Relaxed structures from a DFT study of a Si dangling bond (backed by two N and one O) near the interface of Si4O5N2 on Si(001)

They can include metastable forms and reference structures, such as a clean host or a free molecule. Learned potentials proposed many of the starting structures, and made any amorphous part.

A reaction's end (ClH7N22O55Si154), relaxed in HSE06:
239
Lattice="11.5491 0 0 0 11.5491 0 -0.5436 -0.5228 28.8671" pbc="T T T"
O 10.935 7.284 0.165
O 0.404 11.354 0.33
O 3.312 11.323 0.357
Si 10.312 11.421 0.525
Si 9.312 3.833 0.565
O 5.144 6.033 0.617
Si 4.952 11.258 0.649
Si 2.201 3.565 0.659
Si 4.576 7.544 0.688
Si 5.183 3.291 0.828
Si 9.497 7.449 1.008
Si 2.278 7.586 1.044
Si 1.854 11.354 1.144
Si 9.576 1.792 1.828
O 5.56 8.073 1.872
Si 5.471 5.237 2.048
Si 1.806 5.522 2.042
Si 9.57 9.578 1.974
Si 5.489 1.469 2.144
Si 1.85 1.835 2.242
Si 9.396 5.511 2.224
Si 5.544 9.665 2.306
Si 1.825 9.425 2.398
Si 7.593 1.722 3.266
Si 11.366 1.862 3.421
Si 7.403 5.598 3.414
Si 11.413 5.554 3.435
Si 7.631 9.648 3.396
Si 3.657 5.561 3.521
Si 11.347 9.455 3.53
Si 3.706 1.727 3.641
Si 3.698 9.567 3.753
Si 7.507 3.648 4.735
Si 7.51 7.604 4.703
Si 7.593 -0.066 4.818
Si 11.363 7.493 4.817
Si 11.372 11.45 4.788
Si 3.709 3.686 4.924
Si 11.387 3.702 4.867
Si 3.707 7.513 4.881
Si 3.65 11.45 5.059
Si 9.414 7.527 6.136
Si 9.486 -0.106 6.192
Si 1.755 3.682 6.239
Si 5.656 3.67 6.217
Si 9.421 3.698 6.163
Si 1.743 7.53 6.188
Si 5.652 7.552 6.183
Si 5.669 11.424 6.22
Si 1.675 11.434 6.254
Si 5.658 5.624 7.55
Si 9.426 5.626 7.538
Si 1.717 9.473 7.53
Si 5.628 9.479 7.546
Si 9.452 9.476 7.503
Si 1.733 1.778 7.609
Si 5.637 1.763 7.591
Si 9.463 1.791 7.567
Si 1.753 5.626 7.577
Si 3.688 1.749 8.913
Si 7.546 1.755 8.938
Si 11.374 1.776 8.949
Si 3.707 5.63 8.91
Si 7.542 5.627 8.945
Si 11.362 5.628 8.919
Si 3.657 9.493 8.861
Si 7.548 9.488 8.902
Si 11.365 9.483 8.894
Si 3.693 3.673 10.249
Si 3.667 7.595 10.242
Si -0.165 -0.163 10.298
Si 3.667 -0.172 10.274
Si 7.534 -0.164 10.311
Si -0.163 3.691 10.281
Si 7.532 3.678 10.266
Si -0.166 7.586 10.259
Si 7.541 7.581 10.27
Si 5.573 -0.165 11.648
Si 9.451 3.636 11.599
Si 1.78 3.655 11.622
Si 5.606 3.676 11.613
Si 1.754 7.559 11.64
Si 9.473 7.607 11.613
Si 5.59 7.659 11.594
Si 1.77 -0.174 11.674
Si 9.468 -0.157 11.667
Si 9.503 5.607 12.812
Si 5.544 5.688 12.82
Si 1.763 5.586 12.944
Si 1.753 1.753 13.044
Si 5.57 1.752 13.003
Si 9.452 1.757 13.04
Si 1.806 9.46 13.065
Si 5.622 9.52 13.094
Si 9.46 9.495 13.056
Si 7.533 5.757 13.992
Si -0.204 5.439 14.233
Si 3.704 5.665 14.282
Si -0.177 1.71 14.423
Si 7.489 1.715 14.364
Si 3.68 1.806 14.42
Si -0.148 9.417 14.389
Si 3.717 9.456 14.504
Si 7.567 9.627 14.488
Si 7.339 3.855 15.255
Si -0.118 7.359 15.521
Si 7.557 7.532 15.52
Si 3.613 3.804 15.721
Si -0.186 -0.233 15.791
Si 3.731 -0.108 15.798
Si -0.264 3.615 15.814
Si 3.744 7.465 15.835
Si 7.619 -0.022 16.042
Si 9.063 3.852 16.732
Si 5.627 4.441 16.758
Si 9.485 7.063 16.756
Si 5.809 6.793 16.862
Si 1.704 6.868 16.904
Si 1.744 0.18 17.004
H 1.733 1.68 17.003
Si 1.704 4.365 17.039
Si 5.57 -0.047 17.296
N 9.283 5.416 17.409
Si 9.677 -0.043 17.459
O 8.285 2.746 17.744
O 1.421 7.832 18.213
O 5.353 10.107 18.198
O 6.034 3.948 18.304
N 5.633 1.339 18.404
O 6.391 7.021 18.385
N 9.746 7.625 18.394
O 9.479 10.221 18.43
O 10.224 1.104 18.527
O 1.963 3.705 18.526
Si 6.885 2.592 18.577
Si 9.688 6.003 18.941
Si 1.837 -0.06 19.34
Si 9.392 8.937 19.402
O 11.113 5.449 19.464
Si 4.427 9.943 19.544
N 3.55 -0.119 19.59
O 3.441 8.64 19.6
Si 1.82 8.359 19.678
Si 4.525 1.31 19.769
Si 7.172 7.08 19.794
N 1.031 1.475 19.924
Si 10.858 1.302 20.027
Si 1.909 3.027 20.002
N 7.805 8.674 20.005
N 1.198 9.974 20.034
O 7.386 2.315 20.079
N 8.471 5.943 20.126
N 3.461 2.494 20.528
O 1.366 7.087 20.663
O 10.386 9.014 20.731
O 7.551 -0.295 20.806
Si 0.438 5.697 20.812
H 5.166 7.264 20.763
O 5.42 9.692 20.796
O 10.618 -0.032 20.895
O 10.138 2.467 20.897
O 1.312 4.285 20.946
O 5.98 6.764 20.876
Si 7.025 9.75 21.069
Si 7.029 1.196 21.216
Si -0.086 10.175 21.168
N 5.35 1.14 21.311
Si 9.014 5.667 21.738
H 5.535 5.408 21.759
N 10.752 5.895 22.028
H 2.885 0.527 22.063
Si 3.873 1.613 22.052
O 8.657 4.165 22.199
Si 9.244 2.67 22.259
O 7.972 1.671 22.435
Cl 5.113 4.455 22.558
O 8.102 6.704 22.581
O 7.329 9.275 22.595
O 0.554 10.346 22.657
Si 7.232 7.834 23.334
O 5.64 7.494 23.424
O 3.951 2.001 23.634
O 10.149 2.435 23.566
H 1.331 4.835 23.7
Si 10.957 6.181 23.723
O 10.789 7.765 24.077
Si 1.01 10.879 24.152
H 6.986 4.5 24.321
N 0.853 5.479 24.313
O 2.51 -0.073 24.37
O 3.236 8.103 24.374
O 9.646 5.556 24.462
O 0.044 0.541 24.59
Si 4.715 7.539 24.744
Si 3.586 1.025 24.914
Si 10.491 1.661 24.937
N 7.838 7.773 24.937
N 0.882 9.483 25.131
N 7.116 4.976 25.203
Si 8.387 6.108 25.328
O 4.908 0.249 25.434
O 4.617 6.067 25.442
Si 10.908 8.759 25.357
O 9.793 9.916 25.473
O 9.226 0.92 25.622
Si 2.196 8.503 25.572
N 5.381 8.647 25.87
O 11.032 2.767 25.972
Si 1.35 5.55 25.965
O 3.057 1.959 26.125
Si 7.064 8.847 26.063
N 7.279 10.566 26.055
Si 5.75 5.171 26.209
O 1.816 7.073 26.235
Si 8.908 11.024 26.273
O 2.476 4.467 26.384
Si 5.926 -0.077 26.67
O 10.904 7.908 26.725
O 2.952 9.376 26.69
N 5.103 3.694 26.814
Si 3.411 3.296 27.009
N 0.003 5.247 27
N 8.881 6.174 26.95
Si 4.449 9.118 27.213
O 6.471 1.31 27.305
Si -0.396 3.606 27.34
Si 10.472 6.509 27.428
O 6.315 6.034 27.475
O 7.469 8.39 27.573
Si 6.072 2.759 27.94
N 5.096 10.555 27.91
O 9.233 11.024 27.864
Si 7.65 6.809 27.964
O 0.707 2.842 28.225
O 9.869 3.574 28.285
O 4.375 7.914 28.269
O 7.422 3.429 28.518
H 1.225 7.293 28.551
N 3.186 2.994 28.725
